DFT results

- low quartz (silica), carbon–vacancy defect pair (C_Si–V_O), charge -2, atom: C with 2 O at 1.42 to 1.45 Å and 1 Si at 1.82 Å, part of the defect: PBEsol ΔSCF on r2SCAN geometries (remark: such values missed their lab check) ΔEB(C 1s) relative to C_Si (q = 0) -8.44 eV
- reaction CHCHCHCHCH* + O* → CHCHCHCHC* + OH* on the Ir(111) surface: harmonic transition-state theory on rev-vdW-DF2 (remark: this method missed its lab check on barriers) log10 of the site-normalized forward rate constant in s⁻¹ at unit coverages, 200 °C -0.1, log10 of the site-normalized forward rate constant in s⁻¹ at unit coverages, 300 °C 2.2, log10 of the site-normalized forward rate constant in s⁻¹ at unit coverages, 400 °C 3.9, log10(k_rev/s⁻¹) at 300 °C, per site at unit coverages 2.0
- *Ir(CH2CHCH2) → *Ir(CH2CHCH) + *H on the Al/Ir-terminated IrAl(110) facet: rev-vdW-DF2 (remark: this method puts whole depositions too far uphill) ΔE of reaction with adsorbates at infinite separation -0.11 eV
- reaction Al(CH3CH(CH2)CH3)(iPr-amd)* → Al(iPr-amd)* + CH3CH(CH2)CH3* on Al-terminated θ-CuAl2(001), iPr-amd: N,N'-diisopropylacetamidinate: r2SCAN+rVV10//rev-vdW-DF2 (remark: this method puts whole depositions too far uphill) ΔE of reaction with adsorbates at infinite separation 0.21 eV
- Ni_1 on bare monoclinic HfO2(-111), non-reacted adsorption configuration: rev-vdW-DF2 (remark: the same calculation in r2SCAN+rVV10 missed its lab check; rests on an intact structure that is metastable against reacting with the surface; the program warned about an electronic state) adatom binding energy Eb, free-atom reference (positive = bound) 1.99 eV
- chlorine incorporated in place of oxygen in the amorphous InGaZnO4 network, Fermi energy at the conduction band edge, ½Cl2 and ½O2 reference states, O site formerly bound to Ga (1.82 Å), Zn (2.01 Å), In (2.11 Å): DD-PBE0 (remark: a learned potential made the glass; not checked against measurements; one site in one model; the ion has left its site, so it's more like an interstitial near a neutral vacancy) defect formation energy, q = -1 2.51 eV
- clean (110) surface of molybdenum, Xe atom (bonded to Mo of the surface) of reacted XeF2 (split into Xe (on Mo) and 2 × F (on Mo)), 0.89 nm⁻² coverage: PBEsol ΔSCF on r2SCAN+rVV10 geometries (remark: its lab check passed, but had no case like this; other products may be lower) Xe 3d5/2 core-level binding energy (CLBE, Fermi-level reference, aligned to one measured peak) 670.43 eV
- CdS in P63mc, I1 stacking fault on (0001), under 3% compressive strain along the plane's normal, counting the work against that constant stress: HSE06 on r2SCAN geometries (remark: not checked against measurements) fault energy per unit area 7.8 mJ/m²
- elementary step HCN* → CH* + N* on N-covered Ru(0001) with 5.9 preadsorbed N atoms per nm², A = 1.02 nm²: optB88-vdW//rev-vdW-DF2 (remark: not checked against measurements) ΔE of reaction with adsorbates at infinite separation -0.29 eV
- non-crystalline In–Ga–Zn oxide with [In]:[Ga]:[Zn] = 2:2:1, O atom (neighbours Zn at 1.94 Å (which has 4 O), In at 2.14 Å (6 O), In at 2.22 Å (5 O), Ga at 2.24 Å (5 O)), sample 1, generated by quenching, no defect introduced, smeared by 1 eV, energy axis anchored to the peak position measured for ZnO: r2SCAN with half a core hole (remark: not checked against measurements; a learned potential made the glass) O K-edge absorption intensity at the top of peak 1 of 4 (as a cross section) 0.90 Mb, σ_abs at O K-edge peak 2 of 4 0.99 Mb, O K-edge XANES intensity at the top of peak 3 of 4 (as a cross section) 1.09 Mb, O K-edge XAS peak cross-section (peak 4 of 4) 0.40 Mb
- hexagonal Ir3LuB2 in No. 191: RPBE (remark: not checked against measurements; the lattice has imaginary phonons at 295 K in one or more functionals) (ħω_p,a)² 8.80 eV², squared Drude plasma frequency (ħω_p)² along c 39.1 eV²
- β-Si3N4(0001) surface with 6.0 NH2/nm² and 6.0 NH/nm², reaction N-SiCl3* + H → N-SiCl2* + HCl (ligand's removal by a hydrogen atom; following N-H* + SiCl4 → N-SiCl3* + HCl; the grafted Si is bonded to one NH of the surface), surface supercell of 1.50 nm²: transition-state theory on r2SCAN+rVV10 (remark: not checked against measurements; a lower path may exist) log10 of the gas-surface reaction rate in s⁻¹ per free site at a reactant gas pressure of 1 Torr and 100 °C -1.6, log10 of the gas-surface reaction rate in s⁻¹ per free site at a reactant gas pressure of 1 Torr and 200 °C -0.1, log10 of the gas-surface reaction rate in s⁻¹ per free site at a reactant gas pressure of 1 Torr and 300 °C 0.9, log10 of the gas-surface reaction rate in s⁻¹ per free site at a reactant gas pressure of 1 Torr and 400 °C 1.6
- CH3NC(CH2)NCH2* → CH3NCCH2* + CH2N* over the Si-terminated (011) facet of RhSi (MnP-type structure, b < a < c): harmonic transition-state theory on optB88-vdW//rev-vdW-DF2 (remark: the same calculation in rev-vdW-DF2 missed its lab check on barriers) 200 °C forward rate constant, log10(k/s⁻¹) 6.6, 300 °C forward rate constant, log10(k/s⁻¹) 8.0, 400 °C forward rate constant, log10(k/s⁻¹) 8.9, log10(k_rev/s⁻¹) at 300 °C, per site at unit coverages 5.5
- H at an interstitial site in amorphous In-Ga-Zn oxide (In:Ga:Zn = 3:1:1 at. ratio), charge -1, hydroxyl O bonded to Zn at 1.97 Å and In at 2.17 and 2.60 Å, next O at 1.89 Å from H: DFT (r2SCAN) (remark: a learned potential made the glass; this method's wavenumbers just missed their lab check) ν_O-H (harmonic) 3528 1/cm, r(O–H) 0.975 Å, q_Bader(H) 0.60 e
- gas-phase dissociative ionization e⁻ + MoO(acac) → Mo(acac) + O⁺ + 2 e⁻, acac: acetylacetonato: ωB97M-V//ωB97X-D3(BJ) (remark: not checked against measurements; a ground state's spin is unsure) thermochemical threshold at 0 K 20.92 eV
- initially bare Cu(111), after adsorbing 1.5 Cl per nm², removal of one surface atom as Cu(g), 0.66 nm² cell: r2SCAN+rVV10 (remark: not checked against measurements; an upper bound) lowest removal energy found among the sites, with any ligands supplied by the surface 4.85 eV